[DFT-LDA] Au2HfSr [#123], on the lattice of SrHfPd2: computed E_gap = 0.00 eV
[r2SCAN meta-GGA] B3 AlSb, -2% biaxial strain in the (111) plane: cell length a = 6.124 Å, mass density = 4.305 g/cm^3, average distance from each atom to its closest neighbor = 2.645 Å, minimum first-shell coordination distance d_min of Sb = 2.645 Å, maximum first-shell Sb–neighbour separation r_max = 2.672 Å, strain perpendicular to the (111) plane = 1.067 %; vs measured: unstrained AlSb (cubic, F-43m): density = 4.26 g/cm³ (298 K); unstrained AlSb (sphalerite, F-43m): a = 6.136 Å (298 K)
[r2SCAN meta-GGA] RhV [#51], on the lattice of CrRh: mean density of states in a window of roughly ±0.2 eV centred on EF = 1.199 states/eV per atom, average Fermi velocity = 3.144 10⁵ m/s
[WC] Ti2VSn [Ama2] (remark: doubtful: it includes the strain energy of another functional's geometry): E_form = -0.22 eV atom⁻¹
[DD-r²SCANH+SOC] Al2BaSe2Te2 [#66]: computed E_gap = 3.39 eV
[HSE06 hybrid DFT] FeSi2 [Fm-3m]: minimum optical phonon frequency ω_min at the Γ point (imaginary modes negative) = 275.8 cm-1
[HSE06 hybrid DFT] Mg2Sn2GeO8 [C2]: computed direct gap Eg,dir = 4.577 eV
[HSE06 hybrid DFT] Al5P2AsSb2 [#160], -1% biaxial strain in the (0001) plane: computed direct gap Eg,dir = 1.205 eV, total energy per atom referenced to zero strain = 2.421 meV atom⁻¹, mean in-plane normal stress in the tension-positive convention = -1.581 GPa